Computed values

formula	system	theory	remark	result
zinc-blende ZnS(110), with one H2S for each top Zn, a third of them split into SH and H	F atom (in F5W; bonded to W; F-W 1.86 Å; one of 4 alike) of the adsorbed product of the step S-H* + WF6 → S-WF5* + HF, coverage 0.82 per nm²	PBEsol ΔSCF on r2SCAN+rVV10 geometries	its lab check passed, but had no case like this; the surface is metastable, as it has a lower form; the product may have lower forms; less sure, as electrons probably drifted into a level that the hole pulls down	F 1s core-level binding energy (CLBE, from the surface's pre-adsorption vacuum level, aligned to one measured peak) 689.95 eV
clean (001) face of TiSi2 in the C54 structure	F atom (bonded to C, and to Ti of the surface) of intact adsorbed CH3F, coverage 0.64 per nm²	r2SCAN ΔSCF on r2SCAN+rVV10 geometries	its lab check passed, but had no case like this; the thin slab distorts; the surface is metastable, as it has a lower form	F 1s core-level binding energy relative to EF (calibrated against one experimental peak) 687.83 eV
bare w-ZnO(10-10)	F atom (in F5W; bonded to W, and to Zn of the surface) of the adsorbed product of the step WF6 → WF5* + F*, coverage 0.75 per nm²	PBEsol ΔSCF on r2SCAN+rVV10 geometries	its lab check passed, but had no case like this; the product may have lower forms; less sure, as electrons probably drifted into a level that the hole pulls down	F 1s core-level binding energy (CLBE, from the surface's pre-adsorption vacuum level, aligned to one measured peak) 691.04 eV
AlN(0001) with 0.75 F per top-layer Al atom	surface F atom (bonded to Al; 0.1 Å below the adsorbate-free surface's top heavy atom; one of 4 alike) beside intact adsorbed acetic acid, coverage 1.00 per nm²	r2SCAN ΔSCF on r2SCAN+rVV10 geometries	its lab check passed, but had no case like this; the slab has an unscreened polarization field; the slab's own field lowers the top's lines by roughly 0.55 eV against the substrate's; a bond of the surface opens	F 1s core-level binding energy (CLBE, from the surface's pre-adsorption vacuum level, aligned to one measured peak) 690.45 eV
bare β-Si3N4 (0001) surface	F atom (in C4F5; bonded to C; F-C 1.36 Å) of reacted octafluorocyclobutane (split into C4F5 (on N and Si) and 3 × F (on Si)), coverage 0.67 per nm²	r2SCAN ΔSCF on r2SCAN+rVV10 geometries	its lab check passed, but had no case like this; the surface is metastable, as it has a lower form; other products may be lower	F 1s core-level binding energy (CLBE, from the surface's pre-adsorption vacuum level, aligned to one measured peak) 692.28 eV
α-cristobalite SiO2 (101) with silanol number αOH = 4.9 nm⁻² (single silanols)	F atom (in F4H3N2W; bonded to W) of the adsorbed product of the step O-WF5* + N2H4 → O-WF4(NHNH2)* + HF (earlier: WF6 binds at O-H and loses F as HF), coverage 0.61 per nm²	PBEsol ΔSCF on r2SCAN+rVV10 geometries	its lab check passed, but had no case like this; the product may have lower forms; less sure, as electrons probably drifted into a level that the hole pulls down	F 1s core-level binding energy (CLBE, from the surface's pre-adsorption vacuum level, aligned to one measured peak) 691.14 eV
clean (-111)-oriented monoclinic ZrO2 surface	F atom (bonded to Si; F-Si 1.58 Å) of intact adsorbed SiF4, coverage 0.75 per nm²	PBEsol ΔSCF on r2SCAN+rVV10 geometries	its lab check passed, but had no case like this; at best metastable, as a reacted form is lower	F 1s core-level binding energy (CLBE, from the surface's pre-adsorption vacuum level, aligned to one measured peak) 691.36 eV
hydroxylated monoclinic HfO2(001), with 7.6 bridging OH per nm²	F atom (bonded to 2 Hf of the surface) of reacted NF3 (split into NO (with O from the slab, on O) and 3 × F (on Hf)), coverage 0.95 per nm²	HSE06 ΔSCF on r2SCAN+rVV10 geometries	its lab check passed, but had no case like this; other products may be lower	F 1s core-level binding energy (CLBE, from the surface's pre-adsorption vacuum level, aligned to one measured peak) 689.87 eV
Ge(100)-2×1 surface saturated with H–Ge–Ge–SH dimers, all oriented the same way within a row	F atom (in F5W; bonded to W; F-W 1.88 Å; one of 4 alike) of the adsorbed product of the step S-H* + WF6 → S-WF5* + HF, coverage 0.78 per nm²	PBEsol ΔSCF on r2SCAN+rVV10 geometries	its lab check passed, but had no case like this; the product may have lower forms; less sure, as electrons probably drifted into a level that the hole pulls down	F 1s core-level binding energy (CLBE, from the surface's pre-adsorption vacuum level, aligned to one measured peak) 690.01 eV
Si(100)-2×1 surface saturated with H–Si–Si–OH dimers, all oriented the same way within a row	F atom (bonded to Si of the surface; one of 2 alike) of reacted SF4 (split into F2S (with no bond to the surface) and 2 × F (on Si)), coverage 0.85 per nm²	HSE06 ΔSCF on r2SCAN+rVV10 geometries	its lab check passed, but had no case like this; the surface is metastable, as it has a lower form; other products may be lower	F 1s core-level binding energy (CLBE, from the surface's pre-adsorption vacuum level, aligned to one measured peak) 690.26 eV
pristine palladium (111) substrate	F atom (in F5W; bonded to W; F-W 1.89 Å; one of 4 alike) of the adsorbed product of the step WF6 → WF5* + F*, coverage 0.95 per nm²	PBEsol ΔSCF on r2SCAN+rVV10 geometries	its lab check passed, but had no case like this; the product may have lower forms	F 1s core-level binding energy relative to EF (calibrated against one experimental peak) 683.68 eV
bare In0.5Ga0.5As (110) substrate	F atom (bonded to Ga of the surface) of reacted XeF2 (split into Xe (with no bond to the surface), F (on Ga) and F (on As)), coverage 0.69 per nm²	HSE06 ΔSCF on r2SCAN+rVV10 geometries	its lab check passed, but had no case like this; the alloy is an ordered stand-in; other products may be lower	F 1s core-level binding energy (CLBE, from the surface's pre-adsorption vacuum level, aligned to one measured peak) 687.94 eV
hydroxylated α-Al2O3(0001) surface with 15.3 bridging OH groups per nm²	F atom (in a molecule with no bond to the surface; bonded to Cl; accepting 2 H bonds from O; one of 2 alike) of intact adsorbed ClF3, coverage 0.73 per nm²	PBEsol ΔSCF on r2SCAN+rVV10 geometries	its lab check passed, but had no case like this; less sure, as electrons probably drifted into a level that the hole pulls down	F 1s core-level binding energy (CLBE, from the surface's pre-adsorption vacuum level, aligned to one measured peak) 689.38 eV
HfO2/SiO2 on s-Si0.75Ge0.25(001) (pseudomorphic to Si)	added F atom (bonded to 2 Si at 1.78 to 1.81 Å with an angle of 157°; at the Si0.75Ge0.25/SiO2 interface at the channel's upper face) at an O vacancy with added F (charge +1; at the Si0.75Ge0.25/SiO2 interface at the channel's upper face) in a stack	HSE06 ΔSCF	atoms' shifts narrowly missed their lab check; one small model of the interface; the alloy is an ordered stand-in	fluorine 1s core-electron binding energy (ref. Si0.75Ge0.25 VBM, single-line experimental calibration) 687.70 eV
monoclinic ZrO2(010) between TiN(001) electrodes with 5.5 more O per nm²	added F atom (bonded to 5 Ti at 2.18 to 2.41 Å; in the electrode's outer plane) at F on N's site (in the electrode's outer plane) in a stack	LAK ΔSCF on r2SCAN geometries	atoms' shifts narrowly missed their lab check; one small model of the interface; the oxide's binding energies are probably too high	Fermi-level-referenced F 1s binding energy (calibrated with one measured line) 685.96 eV
Si0.5Ge0.5(100)(2×1) surface with one chlorine atom bonded to each end of every dimer	F atom (bonded to Si of the surface) of reacted NF3 (split into FN (on Ge and Si), F (on Si) and F (on Ge)), coverage 0.82 per nm²	r2SCAN ΔSCF on r2SCAN+rVV10 geometries	one random arrangement of the alloy; other products may be lower	F 1s core-level binding energy (CLBE, from the surface's pre-adsorption vacuum level, aligned to one measured peak) 691.55 eV
4H-SiC/SiO2 heterostructure formed on the polar faces	added F atom (bonded to 1 Si at 1.60 Å; 1.1 Å into the amorphous SiO2 from the interface at the Si face (0001) of 4H-SiC) at an O vacancy with added F (charge 0; spin moment 1 μB; 1.0 Å into the amorphous SiO2 from the interface at the Si face (0001) of 4H-SiC) in a stack	PBEsol ΔSCF on HSE06 geometries	atoms' shifts narrowly missed their lab check; one small model of the interface; the mean of any spin-split line	F 1s BE (vs. 4H-SiC VBM, calibrated to one measured line) 686.02 eV
clean (110) face of SnO2 in the rutile structure	F atom (in F5Mo; bonded to Mo; F-Mo 1.82 Å; one of 3 alike) of reacted MoF6 (split into F5Mo (on O and Sn) and F (on Sn)), coverage 0.78 per nm²	HSE06 ΔSCF on r2SCAN+rVV10 geometries	its lab check passed, but had no case like this; other products may be lower; less sure, as electrons probably drifted into a level that the hole pulls down	F 1s core-level binding energy (CLBE, from the surface's pre-adsorption vacuum level, aligned to one measured peak) 692.11 eV
clean (111) facet of bixbyite-structured In2O3	F atom (bonded to C; one of 6 alike) of intact adsorbed hexafluoroacetylacetone (enol), coverage 0.56 per nm²	r2SCAN ΔSCF on r2SCAN+rVV10 geometries	its lab check passed, but had no case like this	F 1s core-level binding energy (CLBE, from the surface's pre-adsorption vacuum level, aligned to one measured peak) 692.86 eV
bare GaN (10-10) substrate	F atom (bonded to Xe) of intact adsorbed XeF2, coverage 1.01 per nm²	HSE06 ΔSCF on r2SCAN+rVV10 geometries	its lab check passed, but had no case like this; at best metastable, as a reacted form is lower; less sure, as electrons probably drifted into a level that the hole pulls down	F 1s core-level binding energy (CLBE, from the surface's pre-adsorption vacuum level, aligned to one measured peak) 688.59 eV
nitrided GeO2 layer on (001)-oriented Ge	added F atom (bonded to 1 Ge at 1.75 Å; 0.3 Å into the Ge from the interface) at a Ge dangling bond (backed by three Ge) with added F (charge 0; 0.7 Å into the Ge from the interface) in a stack	HSE06 ΔSCF	atoms' shifts narrowly missed their lab check; one small model of the interface	F 1s peak position in binding energy (zero at the Ge VBM, one-point experimental calibration) 683.94 eV
amorphous Al2O3 on amorphous InGaZnO4	added F atom (bonded to 1 Ga at 1.93 Å and 1 Zn at 2.11 Å with an angle of 117°; 2.6 Å into the amorphous InGaZnO4 from the interface) at Sn on Ga's site with added F (charge 0; 2.8 Å into the amorphous InGaZnO4 from the interface) in a stack	r2SCAN ΔSCF on HSE06 geometries	atoms' shifts narrowly missed their lab check; one small model of the interface; includes a wider rearrangement of the stack	XPS binding energy of F 1s from the valence-band edge of amorphous InGaZnO4, with single-line calibration to experiment 682.33 eV
TiN(111) slab capped by a complete layer of NH in place of the next N plane	F atom (in F4S, which has no bond to the surface; bonded to S; one of 2 alike) of reacted SF6 (split into F4S (with no bond to the surface) and 2 × F (on Ti)), coverage 1.08 per nm²	RPBE ΔSCF on r2SCAN+rVV10 geometries	its lab check passed, but had no case like this; an idealized termination; other products may be lower; a charge-transfer final state, so the main line may lie higher	F 1s core-level binding energy relative to EF (calibrated against one experimental peak) 687.41 eV
atomistic model 4 of SiO2 on the (001) surface of silicon	added F atom (bonded to 1 Si at 1.57 Å; 1.9 Å into the amorphous SiO2 from the interface) at a Si dangling bond (backed by three O) with added F (charge 0; 2.6 Å into the amorphous SiO2 from the interface) in a stack	HSE06 ΔSCF	atoms' shifts narrowly missed their lab check; one small model of the interface	F 1s peak position in binding energy (zero at the Si VBM, one-point experimental calibration) 686.01 eV